First-principles data

CaHgO2 (space group R-3m) by r2SCAN+rVV10 => crystal density 6.68 g cm⁻³, energy relative to competing phases -90 meV/atom, crystal binding energy relative to isolated atoms 4.12 eV per atom
IPb2Sb (space group R-3m) by r2SCAN+rVV10 => crystal density 7.74 g cm⁻³, energy relative to competing phases -24 meV/atom, crystal binding energy relative to isolated atoms 2.94 eV per atom
NaAgSe (space group P4/nmm) by r2SCAN+rVV10 => crystal density 5.47 g cm⁻³, energy relative to competing phases -27 meV/atom, crystal binding energy relative to isolated atoms 3.07 eV per atom
Al2MgPt (space group Cmcm) by DFT-r2SCAN => crystal density 6.61 g cm⁻³, energy relative to competing phases -8 meV/atom, crystal binding energy relative to isolated atoms 4.41 eV per atom, DOS at E_F 0.32 per eV per atom
CuLiS3Zr (space group Cmcm) by r2SCAN+rVV10 => crystal density 3.98 g cm⁻³, crystal binding energy relative to isolated atoms 4.86 eV per atom
B2GeMg2Rh5 (space group P4/mbm) by DFT-r2SCAN => crystal density 8.62 g cm⁻³, energy relative to competing phases -102 meV/atom, crystal binding energy relative to isolated atoms 5.37 eV per atom, DOS at E_F 0.19 per eV per atom
BaBr6O2U (space group P-1) by DFT-r2SCAN => crystal density 4.44 g cm⁻³, energy relative to competing phases 9 meV/atom, crystal binding energy relative to isolated atoms 4.06 eV per atom
sodium lanthanum titanate (space group R3) by rev-vdW-DF2 => crystal density 5.06 g cm⁻³
YCuMgS3 (space group Cmcm) by DFT-r2SCAN => crystal density 4.17 g cm⁻³, energy relative to competing phases 54 meV/atom, crystal binding energy relative to isolated atoms 4.67 eV per atom
Sb3Y4 (space group I-43d) by DFT-r2SCAN => crystal density 6.10 g cm⁻³, energy relative to competing phases 38 meV/atom, crystal binding energy relative to isolated atoms 4.63 eV per atom, DOS at E_F 0.58 per eV per atom
antifluorite Rb2Se (space group Fm-3m) by DFT-r2SCAN => crystal density 3.18 g cm⁻³, energy relative to competing phases -180 meV/atom, crystal binding energy relative to isolated atoms 2.60 eV per atom [experimental value: density = 3.22 g/cm³, cohesive energy = 2.78 eV per atom (heats of formation)]
AuF2P (space group I-42d) by r2SCAN+rVV10 => crystal density 4.72 g cm⁻³, energy relative to competing phases 225 meV/atom, crystal binding energy relative to isolated atoms 3.79 eV per atom
rocksalt lithium hydride by DFT-r2SCAN => crystal density 0.82 g cm⁻³, energy relative to competing phases -126 meV/atom, crystal binding energy relative to isolated atoms 2.42 eV per atom [experimental value: density = 0.78 g/cm³ (cubic, 298 K), cohesive energy = 467.56 kJ/mol (298.15 K, atomisation enthalpy at 298 K)]
RbB2F7 (space group Cm) by r2SCAN+rVV10 => crystal density 2.63 g cm⁻³, energy relative to competing phases 22 meV/atom, crystal binding energy relative to isolated atoms 5.12 eV per atom
BLiNi (space group Cmcm), without spin polarization by DFT-r2SCAN => crystal density 3.79 g cm⁻³, crystal binding energy relative to isolated atoms 4.28 eV per atom, DOS at E_F 0.43 per eV per atom
zirconium monosilicide (space group Fm-3m) by DFT-r2SCAN => crystal density 5.02 g cm⁻³, energy relative to competing phases 231 meV/atom, crystal binding energy relative to isolated atoms 5.92 eV per atom, DOS at E_F 0.20 per eV per atom [experimental value: ZrSi (phase not stated): density = 5.654 g/cm³ (X-ray)]
ferroelectric lithium metatantalate by DFT-r2SCAN => crystal density 7.45 g cm⁻³, energy relative to competing phases -38 meV/atom, crystal binding energy relative to isolated atoms 6.53 eV per atom [experimental value: density = 7.45 g/cm³ (trigonal, single crystal, 298 K)]
OsP6Pd (space group C2/m) by DFT-r2SCAN => crystal density 6.05 g cm⁻³, energy relative to competing phases 31 meV/atom, crystal binding energy relative to isolated atoms 4.51 eV per atom, DOS at E_F 0.05 per eV per atom
O6Se2Ti (space group P-3) by r2SCAN+rVV10 => crystal density 4.01 g cm⁻³, energy relative to competing phases 46 meV/atom, crystal binding energy relative to isolated atoms 4.68 eV per atom
P2S6Tl2 (space group Immm) by r2SCAN+rVV10 => crystal density 4.54 g cm⁻³, energy relative to competing phases -44 meV/atom, crystal binding energy relative to isolated atoms 3.44 eV per atom
Be2PdRh (space group P4/mmm) by DFT-r2SCAN => crystal density 8.72 g cm⁻³, crystal binding energy relative to isolated atoms 4.96 eV per atom, DOS at E_F 0.237 per eV per atom
HMgRh (space group P4/mmm) by r2SCAN+rVV10 => crystal density 6.53 g cm⁻³, energy relative to competing phases -47 meV/atom, crystal binding energy relative to isolated atoms 3.79 eV per atom, DOS at E_F 0.21 per eV per atom
Ca2HgN (space group R-3m) by r2SCAN+rVV10 => crystal density 5.63 g cm⁻³, energy relative to competing phases 27 meV/atom, crystal binding energy relative to isolated atoms 3.32 eV per atom, DOS at E_F 0.39 per eV per atom
ErPO4 (space group I41/amd) by DFT-r2SCAN => crystal density 6.25 g cm⁻³, energy relative to competing phases -183 meV/atom
Mg2SrZn2 (space group I4/mmm) by DFT-PBEsol => crystal density 3.79 g cm⁻³, DOS at E_F 0.57 per eV per atom
Sb2TcZr6 (space group P-62m) by DFT-r2SCAN => crystal density 7.51 g cm⁻³, crystal binding energy relative to isolated atoms 5.64 eV per atom, DOS at E_F 0.867 per eV per atom
BaBeO4Si (space group P31c) by r2SCAN+rVV10 => crystal density 4.40 g cm⁻³, energy relative to competing phases -9 meV/atom, crystal binding energy relative to isolated atoms 6.43 eV per atom
BiMnNa (space group P6_3mc) by r2SCAN+rVV10 => crystal density 6.33 g cm⁻³, crystal binding energy relative to isolated atoms 2.58 eV per atom
IrGa3 (space group Pnma) by DFT-PBE => crystal density 9.97 g cm⁻³, energy relative to competing phases -4 meV/atom, crystal binding energy relative to isolated atoms 4.16 eV per atom, DOS at E_F 0.31 per eV per atom
lanthanum yttrium sulfide (space group R3c) by DFT-r2SCAN => crystal density 3.95 g cm⁻³, energy relative to competing phases 54 meV/atom, crystal binding energy relative to isolated atoms 5.81 eV per atom
Al6C5Mg3Pb2 (space group P-3m1), without spin polarization by r2SCAN+rVV10 => crystal density 5.10 g cm⁻³, crystal binding energy relative to isolated atoms 4.70 eV per atom, DOS at E_F 0.088 per eV per atom
CrKS4Sn (space group Pm) by r2SCAN+rVV10 => crystal density 3.32 g cm⁻³, energy relative to competing phases -15 meV/atom, crystal binding energy relative to isolated atoms 3.93 eV per atom [experimental value: CrKS4Sn (trigonal): density = 3.06 g/cm³ (115 K, calculated from X-ray cell)]